Calculated properties

Task: estimate the a learned potential, on a structure that the potential relaxed and DFT didn't result for Y2InAs (Cmcm).
Answer: volume after relaxation with a machine-learning interatomic potential instead of DFT 25.81 Å³ per atom, MLIP formation energy (MLIP-relaxed structure, no DFT relaxation) -1.143 eV/atom and energy relative to competing phases from a machine-learning potential, on a geometry optimized with the potential but not with DFT 40 meV atom⁻¹